When CdHg₄Se₃Te₂ (#44) (+1.6% biaxial strain in the (001) plane) is calculated with SOGGA (remark: without LO-TO splitting), the highest zone-center phonon frequency is 171 cm⁻¹.

We ran PET-OMat-S (machine-learned potential) on delafossite InCuO2 (R-3m) and found that its mean lattice thermal conductivity at 300 K is 19.24 W/(m K), its lattice thermal conductivity across the c axis at 300 K is 14.71 W/(m K), its lattice thermal conductivity along the c axis at 300 K is 28.32 W/(m K) and its mean lattice thermal conductivity at 300 K with a single isotope of each element is 19.58 W/(m K).